Calculated properties

Calculations on helium hopping between interstitial positions in cubic Al3Sc (Pm-3m) (highest saddle point along the three-dimensional migration path, He adjacent to 1 Sc and 2 Al) with r2SCAN yield a shortest He-Sc interatomic distance of 1.72 Å, a shortest He-Al interatomic distance of 2.13 Å, a He offset from the nearest ideal Sc position of 1.42 Å and a He jump distance of 0.95 Å.